First-principles data

formula & system & functional & remark & result \\
\hline
an isolated pair of neutral Cl and Pd atoms & lowest electronic state found, relative to the separate atoms & scalar-relativistic ωB97M-V & not checked against measurements & pair potential V(r) at r = 1.2 Å 41.74 eV; pair potential V(r) at r = 1.3 Å 26.04 eV; pair potential V(r) at r = 1.4 Å 15.82 eV; pair potential V(r) at r = 1.5 Å 9.070 eV; pair potential V(r) at r = 1.6 Å 4.625 eV; pair potential V(r) at r = 1.8 Å -0.292 eV \\
free pair of neutral platinum atoms & lowest electronic state found, relative to the separated-atom limit & scalar-relativistic Hartree-Fock & not checked against measurements; lacks spin-orbit coupling, which matters here & pair potential V(r) at r = 2 Å 2.510 eV; pair potential V(r) at r = 2.2 Å 0.443 eV \\
neutral Nb atom interacting with a neutral Hf atom in vacuum & lowest electronic state found, relative to the separated-atom limit & scalar-relativistic Hartree-Fock & not checked against measurements & pair potential V(r) at r = 0.35 Å 9918.4 eV; pair potential V(r) at r = 0.4 Å 6801.3 eV; pair potential V(r) at r = 0.45 Å 4776.3 eV; pair potential V(r) at r = 0.5 Å 3369.3 eV; pair potential V(r) at r = 0.6 Å 1758.3 eV; pair potential V(r) at r = 0.7 Å 997.0 eV \\
neutral Ne atom interacting with a neutral I atom in vacuum & lowest electronic state found, relative to the separated-atom limit & scalar-relativistic CCSD(T) & not checked against measurements & pair potential V(r) at r = 1.1 Å 57.96 eV; pair potential V(r) at r = 1.2 Å 37.60 eV; pair potential V(r) at r = 1.3 Å 25.08 eV; pair potential V(r) at r = 1.4 Å 17.20 eV; pair potential V(r) at r = 1.5 Å 12.06 eV; pair potential V(r) at r = 1.6 Å 8.583 eV \\
neutral Br atom interacting with a neutral Ba atom in vacuum & lowest electronic state found, relative to the separated-atom limit & scalar-relativistic Hartree-Fock & not checked against measurements & pair potential V(r) at r = 0.7 Å 967.0 eV; pair potential V(r) at r = 0.8 Å 590.1 eV; pair potential V(r) at r = 0.9 Å 377.3 eV; pair potential V(r) at r = 1 Å 253.0 eV; pair potential V(r) at r = 1.1 Å 174.6 eV; pair potential V(r) at r = 1.2 Å 122.1 eV \\
neutral Cu atom interacting with a neutral Cs atom in vacuum & lowest electronic state found, relative to the separated-atom limit & scalar-relativistic MP2 & not checked against measurements & pair potential V(r) at r = 0.3 Å 9567.7 eV; pair potential V(r) at r = 0.9 Å 267.9 eV; pair potential V(r) at r = 1 Å 163.6 eV; pair potential V(r) at r = 1.1 Å 102.3 eV; pair potential V(r) at r = 1.2 Å 65.34 eV; pair potential V(r) at r = 1.3 Å 42.20 eV \\
neutral Mn atom interacting with a neutral Au atom in vacuum & lowest electronic state found, relative to the separated-atom limit & scalar-relativistic MP2 & not checked against measurements & pair potential V(r) at r = 1.3 Å 42.22 eV; pair potential V(r) at r = 1.4 Å 28.01 eV; pair potential V(r) at r = 1.5 Å 18.44 eV; pair potential V(r) at r = 1.6 Å 11.23 eV; pair potential V(r) at r = 1.8 Å 3.193 eV; pair potential V(r) at r = 2 Å -0.357 eV \\
neutral H atom interacting with a neutral Ar atom in vacuum & lowest electronic state found, relative to the separated-atom limit & scalar-relativistic LDA & not checked against measurements & pair potential V(r) at r = 0.05 Å 3727.1 eV; pair potential V(r) at r = 0.07 Å 2390.8 eV; pair potential V(r) at r = 0.1 Å 1433.2 eV; pair potential V(r) at r = 0.125 Å 1013.9 eV; pair potential V(r) at r = 0.15 Å 753.4 eV; pair potential V(r) at r = 0.2 Å 462.8 eV \\
neutral Ga atom interacting with a neutral Tc atom in vacuum & lowest electronic state found, relative to the separated-atom limit & scalar-relativistic PBE0 & not checked against measurements & pair potential V(r) at r = 2.2 Å -1.749 eV \\
an isolated pair of neutral H and Kr atoms & lowest electronic state found, relative to the separate atoms & scalar-relativistic LDA & not checked against measurements & pair potential V(r) at r = 1.2 Å 4.294 eV; pair potential V(r) at r = 1.3 Å 3.039 eV; pair potential V(r) at r = 1.4 Å 2.164 eV; pair potential V(r) at r = 1.5 Å 1.538 eV; pair potential V(r) at r = 1.6 Å 1.084 eV; pair potential V(r) at r = 1.8 Å 0.513 eV \\
neutral Nb atom interacting with a neutral Ba atom in vacuum & lowest electronic state found, relative to the separated-atom limit & scalar-relativistic CCSD(T) & not checked against measurements; less sure, as one determinant describes the pair poorly & pair potential V(r) at r = 0.8 Å 649.8 eV; pair potential V(r) at r = 2.4 Å -0.414 eV; pair potential V(r) at r = 2.6 Å -0.923 eV \\
neutral Mo atom interacting with a neutral Ru atom in vacuum & lowest electronic state found, relative to the separated-atom limit & scalar-relativistic Hartree-Fock & not checked against measurements & pair potential V(r) at r = 1.3 Å 41.32 eV; pair potential V(r) at r = 1.4 Å 24.99 eV; pair potential V(r) at r = 1.5 Å 15.38 eV; pair potential V(r) at r = 1.6 Å 9.947 eV; pair potential V(r) at r = 1.8 Å 5.375 eV; pair potential V(r) at r = 2 Å 3.244 eV \\
neutral Ca atom interacting with a neutral Zn atom in vacuum & lowest electronic state found, relative to the separated-atom limit & scalar-relativistic PBE0 & not checked against measurements & pair potential V(r) at r = 1.1 Å 58.22 eV; pair potential V(r) at r = 1.2 Å 39.19 eV; pair potential V(r) at r = 1.3 Å 26.88 eV; pair potential V(r) at r = 1.4 Å 18.91 eV; pair potential V(r) at r = 1.5 Å 13.68 eV; pair potential V(r) at r = 1.6 Å 10.18 eV \\
neutral F atom interacting with a neutral Br atom in vacuum & lowest electronic state found, relative to the separated-atom limit & scalar-relativistic Hartree-Fock & not checked against measurements & pair potential V(r) at r = 1.6 Å -0.200 eV \\
an isolated pair of neutral Se and Tl atoms & lowest electronic state found, relative to the separate atoms & scalar-relativistic LDA & not checked against measurements; lacks spin-orbit coupling, which matters here & pair potential V(r) at r = 1.8 Å 2.801 eV; pair potential V(r) at r = 2 Å -1.498 eV; pair potential V(r) at r = 2.2 Å -3.119 eV \\
neutral K atom interacting with a neutral Zn atom in vacuum & lowest electronic state found, relative to the separated-atom limit & scalar-relativistic r²SCAN & not checked against measurements & pair potential V(r) at r = 3 Å 0.061 eV; pair potential V(r) at r = 3.25 Å -0.071 eV \\